Simulation summary

InGaZnO4 in a low-density amorphous state at 5.53 g/cm³, O atom (bonded to 1 In, 1 Ga and 1 Zn; to 2 In, 1 Ga and 1 Zn without the defect; 2.18 Å from the defect) at an O vacancy holding one H (charge -1; as H on metal; the missing O was bonded to 2 In and 1 Ga; nearest metals In at 1.9 Å, Ga at 1.9 Å, In at 2.1 Å, Zn at 3.9 Å and Zn at 3.9 Å) by r²SCAN (remark: such values missed their lab check; a learned potential made the glass; metals trap two of the electrons, and in HSE06 such forms are almost never as stable as charge +1) => ¹⁷O quadrupolar coupling constant C_Q 3.11 MHz, quadrupole asymmetry parameter η 0.69